First-principles data

Formula & Space group & Case & Functional & Remark & Result \\
\hline
amorphous InGaZnO$_4$ (a-InGaZnO$_4$) & - & Ga atom (bonded to 4 O; 3.32 Å from the defect) at interstitial H (charge -1; as a hydroxyl; nearest metals Ga at 2.4 Å, Ga at 2.4 Å, Zn at 2.6 Å, Zn at 3.1 Å and Zn at 3.1 Å) & r²SCAN & such values missed their lab check; a learned potential made the glass; metals trap two of the electrons, and in HSE06 such forms are almost never as stable as charge +1; includes a lasting rearrangement of the glass & ⁷¹Ga quadrupolar coupling constant C_Q 14.4 MHz; quadrupole asymmetry parameter η 0.03 \\
quartz (silicon dioxide) & P3$_2$21 & aluminum incorporated on the silicon sublattice complexed with hydrogen in an interstitial position (Al$_{Si}$–H$_{i}$), charge -1, spin 1/2, about C1 symmetry, nucleus: Al with 4 O at 1.72 to 1.73 Å, part of the defect, 2.44 Å from the atom with the most spin & r2SCAN on HSE06 geometries & this charge is never the stable one & e²qQ/h of ²⁷Al 2.25 MHz; net unpaired spin inside the atomic Voronoi polyhedron -0.001 electrons \\